Experiment gives O2 (solid) at ambient pressure a refractive index of 1.25 (4 K). With rev-vdW-DF2, we obtain for oxygen (O) (No. 166) (under 1.5 GPa) a threshold energy for strong absorption (10 per micrometer) of 6.098 eV, an optical reflectivity at a wavelength of 589 nm of 4.022 %, a refractive index n (λ = 589 nm) of 1.502, an extinction coefficient at 589 nm of 0.000, a refractive index n (λ = 193 nm) of 2.724 and an extinction coefficient at 193 nm of 1.249.
Calculations on SrN₆ (No. 11) (+1.5% uniaxial deformation along [100]) with LAK yield a threshold energy for strong absorption (10 per micrometer) of 4.821 eV, an optical reflectivity at a wavelength of 589 nm of 11.43 %, a refractive index n (λ = 589 nm) of 2.022, an extinction coefficient at 589 nm of 0.000, a refractive index n (λ = 193 nm) of 1.370 and an extinction coefficient at 193 nm of 2.693.
Calculations on BeCd₃Se₂Te₂ (No. 25) (cell parameters taken from BeHg₃Se₂Te₂) with AM05 yield a threshold energy for strong absorption (10 per micrometer) of 2.135 eV, an optical reflectivity at a wavelength of 589 nm of 28.76 %, a refractive index n (λ = 589 nm) of 3.246, an extinction coefficient at 589 nm of 0.445, a refractive index n (λ = 193 nm) of 1.597 and an extinction coefficient at 193 nm of 2.120.
When CuAlSe2 (chalcopyrite, I-42d) is measured, the refractive index is 2.6. Calculations on copper aluminum selenide (CuAlSe₂) (No. 194) with M06-2X yield a threshold energy for strong absorption (10 per micrometer) of 5.150 eV, an optical reflectivity at a wavelength of 589 nm of 15.74 %, a refractive index n (λ = 589 nm) of 2.315, an extinction coefficient at 589 nm of 0.000, a refractive index n (λ = 193 nm) of 3.293 and an extinction coefficient at 193 nm of 1.001.
With DFT-r2SCAN, we obtain for SnPbMg₂Se₂Te₂ (No. 156) (biaxially strained by -1% in the (0001) plane) a threshold energy for strong absorption (10 per micrometer) of 2.340 eV, an optical reflectivity at a wavelength of 589 nm of 31.89 %, a refractive index n (λ = 589 nm) of 3.590, an extinction coefficient at 589 nm of 0.118, a refractive index n (λ = 193 nm) of 1.655 and an extinction coefficient at 193 nm of 1.612.
With HSE06+D3(BJ), we obtain for Pd2GeS6 (C2/m) a threshold energy for strong absorption (10 per micrometer) of 1.755 eV, an optical reflectivity at a wavelength of 589 nm of 45.55 %, a refractive index n (λ = 589 nm) of 4.756, an extinction coefficient at 589 nm of 1.345, a refractive index n (λ = 193 nm) of 1.851 and an extinction coefficient at 193 nm of 1.110.
Experimentally, unstrained MgSe (rock salt, Fm-3m) has a refractive index of 2.44 (at 589 nm). Calculations on zinc blende magnesium selenide (No. 216) (biaxially strained by +1.5% in the (001) plane) with DSH yield a threshold energy for strong absorption (10 per micrometer) of 5.311 eV, an optical reflectivity at a wavelength of 589 nm of 11.76 %, a refractive index n (λ = 589 nm) of 2.044, an extinction coefficient at 589 nm of 0.000, a refractive index n (λ = 193 nm) of 3.312 and an extinction coefficient at 193 nm of 0.861.
Calculations on Rb₂SnH₅F (No. 107) (+0.75% uniaxial deformation along [100]) with DFT-PBEsol yield a threshold energy for strong absorption (10 per micrometer) of 4.359 eV, an optical reflectivity at a wavelength of 589 nm of 9.608 %, a refractive index n (λ = 589 nm) of 1.898, an extinction coefficient at 589 nm of 0.000, a refractive index n (λ = 193 nm) of 1.910 and an extinction coefficient at 193 nm of 1.311.
Calculations on In₄Al₂Sb₃As₃ (No. 115) (biaxially strained by -1.2% in the (001) plane) with DFT-HSE06 yield a threshold energy for strong absorption (10 per micrometer) of 2.028 eV, an optical reflectivity at a wavelength of 589 nm of 35.64 %, a refractive index n (λ = 589 nm) of 3.878, a refractive index n (λ = 193 nm) of 1.030 and an extinction coefficient at 193 nm of 2.461.
Calculations on KScC₂O₆ (No. 148) with MN15 yield a threshold energy for strong absorption (10 per micrometer) of 8.861 eV, an optical reflectivity at a wavelength of 589 nm of 4.744 %, a refractive index n (λ = 589 nm) of 1.557, an extinction coefficient at 589 nm of 0.000, a refractive index n (λ = 193 nm) of 1.680 and an extinction coefficient at 193 nm of 0.000.
Experiment gives unstrained SiO2 (coesite, C2/c) a refractive index of 1.59 (at 589 nm, single listed index). With DFT-PBEsol, we obtain for coesite (SiO2) (C2/c) (+2% biaxial strain in the (100) plane, other dimensions held) a threshold energy for strong absorption (10 per micrometer) of 7.303 eV, an optical reflectivity at a wavelength of 589 nm of 6.005 %, a refractive index n (λ = 589 nm) of 1.649, an extinction coefficient at 589 nm of 0.000, a refractive index n (λ = 193 nm) of 1.906 and an extinction coefficient at 193 nm of 0.006.
Calculations on MgLi₂SiS₄ (No. 121) (cell parameters taken from MgLi₂SiSe₄) with DFT-r2SCAN yield a threshold energy for strong absorption (10 per micrometer) of 4.248 eV, an optical reflectivity at a wavelength of 589 nm of 12.82 %, a refractive index n (λ = 589 nm) of 2.115, an extinction coefficient at 589 nm of 0.000, a refractive index n (λ = 193 nm) of 2.272 and an extinction coefficient at 193 nm of 1.116.
Calculations on Pb3SnSe4 (I4/mmm) with HSE12s yield a threshold energy for strong absorption (10 per micrometer) of 1.404 eV, an optical reflectivity at a wavelength of 589 nm of 50.70 %, a refractive index n (λ = 589 nm) of 5.351, an extinction coefficient at 589 nm of 1.757, a refractive index n (λ = 193 nm) of 0.825 and an extinction coefficient at 193 nm of 1.487.
With rev-vdW-DF2, we obtain for HfTi₂S₄Se₂ (No. 164) (cell parameters taken from HfZr₂S₄Se₂) a threshold energy for strong absorption (10 per micrometer) of 1.073 eV, an optical reflectivity at a wavelength of 589 nm of 32.53 %, a refractive index n (λ = 589 nm) of 3.101, an extinction coefficient at 589 nm of 1.252, a refractive index n (λ = 193 nm) of 1.440 and an extinction coefficient at 193 nm of 1.398.
With DFT-HSE06, we obtain for BaCa3Zn2N2As2 (Pm) a threshold energy for strong absorption (10 per micrometer) of 2.699 eV, an optical reflectivity at a wavelength of 589 nm of 25.60 %, a refractive index n (λ = 589 nm) of 3.048, an extinction coefficient at 589 nm of 0.033, a refractive index n (λ = 193 nm) of 1.747 and an extinction coefficient at 193 nm of 1.587.
With DFT-r2SCAN, we obtain for Ge3Si3C2 (Pmm2) (-1.2% uniaxial strain along [001]) a threshold energy for strong absorption (10 per micrometer) of 2.347 eV, an optical reflectivity at a wavelength of 589 nm of 34.34 %, a refractive index n (λ = 589 nm) of 3.796, an extinction coefficient at 589 nm of 0.352, a refractive index n (λ = 193 nm) of 1.536 and an extinction coefficient at 193 nm of 3.023.
Calculations on cadmium orthogermanate (Cd₂GeO₄) (No. 139) (cell parameters taken from Pb₂GeO₄) with LAK yield a threshold energy for strong absorption (10 per micrometer) of 2.288 eV, an optical reflectivity at a wavelength of 589 nm of 18.11 %, a refractive index n (λ = 589 nm) of 2.400, an extinction coefficient at 589 nm of 0.405, a refractive index n (λ = 193 nm) of 1.780 and an extinction coefficient at 193 nm of 0.913.
Calculations on hafnium germanate (HfGeO₄) (No. 12) with DFT-r2SCAN yield a threshold energy for strong absorption (10 per micrometer) of 5.404 eV, an optical reflectivity at a wavelength of 589 nm of 10.31 %, a refractive index n (λ = 589 nm) of 1.946, an extinction coefficient at 589 nm of 0.000, a refractive index n (λ = 193 nm) of 2.506 and an extinction coefficient at 193 nm of 0.418.
Calculations on NaLi2AcP2 (P-3m1) (+1.6% uniaxial strain along [0001]) with WC yield a threshold energy for strong absorption (10 per micrometer) of 1.419 eV, an optical reflectivity at a wavelength of 589 nm of 37.01 %, a refractive index n (λ = 589 nm) of 3.553, an extinction coefficient at 589 nm of 1.353, a refractive index n (λ = 193 nm) of 1.014 and an extinction coefficient at 193 nm of 2.213.
In experiments on MoS2 (molybdenite, P63/mmc), the refractive index is 4.7 (at 589.3 nm). With DFT (LDA), we obtain for MoS2 (P-6m2) a threshold energy for strong absorption (10 per micrometer) of 1.864 eV, an optical reflectivity at a wavelength of 589 nm of 42.08 %, a refractive index n (λ = 589 nm) of 4.599, a refractive index n (λ = 193 nm) of 1.488 and an extinction coefficient at 193 nm of 2.251.
When unstrained CaZrO3 (orthorhombic perovskite, Pnma) is measured, the refractive index is 2.06 (at 589 nm, greatest principal value). Calculations on orthorhombic calcium zirconium trioxide (+0.8% uniaxial deformation along [010]) with CAM-B3LYP yield a threshold energy for strong absorption (10 per micrometer) of 9.118 eV, an optical reflectivity at a wavelength of 589 nm of 8.244 %, a refractive index n (λ = 589 nm) of 1.806, an extinction coefficient at 589 nm of 0.000, a refractive index n (λ = 193 nm) of 1.980 and an extinction coefficient at 193 nm of 0.000.
With DFT-HSE06, we obtain for Na₂SnCl₄I₂ (No. 139) a threshold energy for strong absorption (10 per micrometer) of 4.054 eV, an optical reflectivity at a wavelength of 589 nm of 9.601 %, a refractive index n (λ = 589 nm) of 1.898, an extinction coefficient at 589 nm of 0.000, a refractive index n (λ = 193 nm) of 2.910 and an extinction coefficient at 193 nm of 0.646.
Experiment gives unstrained Cu2ZnGeS4 (phase not stated) a refractive index of 2.65 (at 886 nm, at photon energy 1.4 eV). With DFT-r2SCAN, we obtain for stannite-type CZGeS ([001]–[100] shear strain: +3%) a threshold energy for strong absorption (10 per micrometer) of 1.849 eV, an optical reflectivity at a wavelength of 589 nm of 26.44 %, a refractive index n (λ = 589 nm) of 2.973, an extinction coefficient at 589 nm of 0.618, a refractive index n (λ = 193 nm) of 2.431 and an extinction coefficient at 193 nm of 1.559.
With DFT-r2SCAN, we obtain for Lu₂NbVO₈ (No. 5) (under 1.5 GPa) a threshold energy for strong absorption (10 per micrometer) of 3.464 eV, an optical reflectivity at a wavelength of 589 nm of 17.32 %, a refractive index n (λ = 589 nm) of 2.426, an extinction coefficient at 589 nm of 0.000, a refractive index n (λ = 193 nm) of 2.323 and an extinction coefficient at 193 nm of 1.041.
Calculations on Ni2In-type CaH2 (P63/mmc) (started as P63/mmc) with OFR2 yield a threshold energy for strong absorption (10 per micrometer) of 2.769 eV, an optical reflectivity at a wavelength of 589 nm of 17.97 %, a refractive index n (λ = 589 nm) of 2.471, an extinction coefficient at 589 nm of 0.000, a refractive index n (λ = 193 nm) of 1.140 and an extinction coefficient at 193 nm of 1.572.
With DFT (LDA), we obtain for PbGe₃Te₄ (No. 160) (under 3 GPa) a threshold energy for strong absorption (10 per micrometer) of 0.949 eV, an optical reflectivity at a wavelength of 589 nm of 68.10 %, a refractive index n (λ = 589 nm) of 4.527, an extinction coefficient at 589 nm of 5.120, a refractive index n (λ = 193 nm) of 1.011 and an extinction coefficient at 193 nm of 1.888.
Calculations on Lu2S3 (R-3m) with r²SCAN+D3(BJ) yield a threshold energy for strong absorption (10 per micrometer) of 3.293 eV, an optical reflectivity at a wavelength of 589 nm of 19.92 %, a refractive index n (λ = 589 nm) of 2.612, an extinction coefficient at 589 nm of 0.000, a refractive index n (λ = 193 nm) of 2.207 and an extinction coefficient at 193 nm of 1.500.
Calculations on Sc₄P₂SbAsO₁₆ (No. 71) (+1.2% uniaxial deformation along [010]) with DFT-HSE06 yield a threshold energy for strong absorption (10 per micrometer) of 6.141 eV, an optical reflectivity at a wavelength of 589 nm of 10.76 %, a refractive index n (λ = 589 nm) of 1.976, an extinction coefficient at 589 nm of 0.000, a refractive index n (λ = 193 nm) of 2.580 and an extinction coefficient at 193 nm of 0.279.
Calculations on PbHgSe₂ (No. 26) with DFT-r2SCAN yield a threshold energy for strong absorption (10 per micrometer) of 1.974 eV, an optical reflectivity at a wavelength of 589 nm of 33.10 %, a refractive index n (λ = 589 nm) of 3.603, an extinction coefficient at 589 nm of 0.595, a refractive index n (λ = 193 nm) of 1.569 and an extinction coefficient at 193 nm of 1.595.
With mBJ, we obtain for Ti₄Co₃IrP₄ (No. 215) a threshold energy for strong absorption (10 per micrometer) of 2.075 eV, an optical reflectivity at a wavelength of 589 nm of 52.20 %, a refractive index n (λ = 589 nm) of 6.154, an extinction coefficient at 589 nm of 0.564, a refractive index n (λ = 193 nm) of 2.100 and an extinction coefficient at 193 nm of 2.064.
With mBJ, we obtain for magnesium telluride (MgTe) (No. 216) (-4.5% uniaxial deformation along [111]) a threshold energy for strong absorption (10 per micrometer) of 4.277 eV, an optical reflectivity at a wavelength of 589 nm of 16.04 %, a refractive index n (λ = 589 nm) of 2.336, an extinction coefficient at 589 nm of 0.000, a refractive index n (λ = 193 nm) of 2.224 and an extinction coefficient at 193 nm of 2.072.
With r²SCANh, we obtain for ytterbium diiodide (YbI₂) (No. 58) ([001]–[100] shear strain: +5.4%) a threshold energy for strong absorption (10 per micrometer) of 5.606 eV, an optical reflectivity at a wavelength of 589 nm of 10.62 %, a refractive index n (λ = 589 nm) of 1.967, an extinction coefficient at 589 nm of 0.000, a refractive index n (λ = 193 nm) of 2.686 and an extinction coefficient at 193 nm of 1.061.